Simulation summary

compound & case & method & remark & result \\
\hline
H2Se adsorbed on amorphous HfO2 with 6.7 OH per nm² & coverage 0.84 per nm², intact & HSE06-D3//r2SCAN+rVV10 & not checked against measurements; one small patch, and a learned potential made the glass & adsorption energy, negative when adsorption is favourable -0.74 eV \\
otherwise hydrogen-covered silicon (001)-(2×1) surface & reaction GeH4(g) → GeH3* + H* (dissociative adsorption) at the two atoms of one dimer (bare Ge and bare Ge), surface cell area 2.36 nm² & r2SCAN+rVV10 & this method missed its lab check on barriers & transition-state energy relative to the adsorbed state 0.55 eV; relative energy of the transition state (zero = separated reactants) 0.22 eV; activation energy of the reverse reaction 2.17 eV; max(Ej − Ei) over all states i and later states j of the reaction path 0.55 eV \\
SiH₃N(CH₃)₂(a) → SiH₂N(CH₃)₂(a) + H(a) on CoSi(100)-Co/Si & - & RPBE//rev-vdW-DF2 & it probably has a faster way to split & forward activation barrier from the adsorbed reactant 0.08 eV; apparent activation energy relative to the gas-phase reactant -0.73 eV \\
methylated amorphous SiO2 (a model of SiOCH), with 2.8 Si-CH3 and 1.4 OH per nm² & TaCl5 adsorbed on a full inhibitor layer of (dimethylamino)trimethylsilane (bound by SiMe3(NMe2) + H* → SiC3H9* + C2H7N; 0.7 per nm²), 1.45 nm² cell & transition-state theory on optB88-vdW//r2SCAN+rVV10 & not checked against measurements; one patch of a glass that a learned potential made; the slab may have a lower form; with estimated vibrations & lg(k_des/s⁻¹), molecular desorption, T = 250 °C 11.2; lg(k_des/s⁻¹), molecular desorption, T = 400 °C 12.5; lg(k_des/s⁻¹), molecular desorption, T = 550 °C 13.2 \\
near-interfacial V_O in an amorphous Al₂O₃/In₃GaZn₂O₈ bilayer, both layers amorphous & z = 0.4 Å into a-Al₂O₃ (z = 0 at interface 2), bonding neighbors: 2 Al, 2 Zn, EF = 0 at the a-In₃GaZn₂O₈ VBM, O₂ molecules as chemical potential reference & HSE06 & one site in one model; a lower structure may be missing; not checked against measurements & formation energy of the defect with charge q = +2 -1.29 eV \\
low-density non-crystalline InGaZnO₄ (mass density 5.24 g/cm³) & O atom (neighbours Zn at 1.97 Å (which has 4 O), In at 2.04 Å (5 O), In at 2.05 Å (3 O); 5.2 Å from the defect) at an O vacancy holding one H (charge 0; as H on metal; the missing O was bonded to 2 Ga and 2 Zn; nearest metals Ga at 1.7 Å, Zn at 2.5 Å, Ga at 2.9 Å, In at 3.3 Å and Zn at 3.5 Å) & HSE06 on r2SCAN geometries & a learned potential made the glass; this form is never the stable one in HSE06 & s-projected atomic spin population (PAW sphere) 0.009 electrons; np↑ − np↓ within the atomic PAW sphere 0.069 electrons \\
[Co(NH₃)(H₂O)₅]2+ = [Co(NH₃)(OH)(H₂O)₄]+ + H+ (aqueous) & - & r2SCAN-D4/SMD//B3LYP-D4 with 12 explicit outer waters & the same calculation in ωB97M-V/SMD missed its lab check; the method's mean absolute error on like measurements is 2.6 log units; a structure keeps a stray imaginary mode & acid dissociation constant (pKa) at 25 °C 6.1 \\
the intermediate in the aqueous cleavage of the In-O bond of In(OH)F(H2O)-OIn(OH)2(H2O) (a cluster model of In2O3) by HF & 3 further explicit waters, etchant at 1 mol/L, a path on which the metal first binds the new group; at this point: with the bond whole and a new group other than water on the metal & ωB97M-V/SMD//B3LYP-D4 & - & Wiberg bond index of the In–O bond to the leaving group 0.35; IAO partial charge of the central In 1.62 e; intrinsic atomic orbital (IAO) charge of the departing oxygen -0.91 e \\
adsorbed BOC(CF₃)(CHC(CF₃)(O)) on Ru(0001) & - & rev-vdW-DF2 & - & smallest bond length between B of the adsorbate and Ru of the surface 2.08 Å; smallest bond length between C of the adsorbate and Ru of the surface 2.14 Å; smallest bond length between O of the adsorbate and Ru of the surface 2.20 Å; intra-adsorbate B–O bond length 1.38 Å; longest O-C bond length in the adsorbate 1.45 Å; largest C-C bond length inside the adsorbate 1.53 Å \\
Sc-alloyed GaN in the layered hexagonal phase (layers held flat, 50% Sc on cation sites, ordered in full columns along c) & Ga₂₄Sc₂₄N₄₈ supercell, zero stress & r2SCAN+rVV10 & not checked against measurements & relative energy with respect to the wurtzite phase 84.6 meV per formula unit \\
reaction cyclo[CH2CHCHCHCHCH]* → C6H6* + H* on Si-terminated TiSi(210) (axes b < c < a) & - & RPBE//rev-vdW-DF2 & not checked against measurements & energy change of the surface reaction, each species adsorbed on its own -0.89 eV \\
dissociation of adsorbed SiHCl into SiH* and Cl* on Si-terminated t-MoSi₂(112) (tetragonal) & - & r2SCAN+rVV10//rev-vdW-DF2 & not checked against measurements; the surface itself rearranges & energy change of the surface reaction, each species adsorbed on its own -0.39 eV \\